Computed values

## m-HfO2(010) with TiN(001) top and bottom electrodes, added O atom (bonded to 6 Ti at 2.18 to 2.21 Å; 4.2 Å into the electrode from the electrode's outer plane) at O on N's site (4.2 Å into the electrode from the electrode's outer plane) in a stack
PBEsol ΔSCF on r²SCAN geometries results
remark: atoms' shifts narrowly missed their lab check; one small model of the interface; the stack has a lower, rebuilt form
O 1s XPS peak position in binding energy (E_F = 0, calibrated to one measured peak): 531.39 eV